Compound & Symmetry & Functional & Remark & Energy of mixing from PbMg4S3Se2 and PbMg4Te3Se2 in the C2/m structure [meV/atom] \\
\hline
PbMg$_{4}$Te$_{2}$SSe$_{2}$ & Cm, no. 8 & HSE06 hybrid DFT & doubtful: it includes the strain energy of another functional's geometry & 25.51 \\